DFT results

We ran DFT (r2SCAN) on an O vacancy next to 2 substitutional N on 2 neighboring O sites, near the interface of amorphous Al2O3 on amorphous InGaZn4O7 (z = 0.1 Å into amorphous Al2O3, with z = 0 at interface 1) (remark: one site in one model; a metastable level in HSE06; the defect moves or rebonds away from this site; includes a wider rearrangement of the stack; the same calculation in HSE06 missed its lab check) and found that its (+3/+2) charge transition level above the VBM of amorphous InGaZn4O7 is 1.14 eV and its (+1/0) charge transition level above the VBM of amorphous InGaZn4O7 is 0.64 eV.
When an O vacancy with added H near the interface of amorphous HfO2 on amorphous InGaZn4O7 (1.8 Å into the amorphous InGaZn4O7 from interface 1) is calculated with HISS (remark: one site in one model; one charge is only metastable; the glass itself may hold the carrier; the passivant doesn't stay bonded at the defect; includes a wider rearrangement of the stack; the same calculation in HSE06 missed its lab check), the (+3/+2) charge transition level above the VBM of amorphous InGaZn4O7 is 3.59 eV.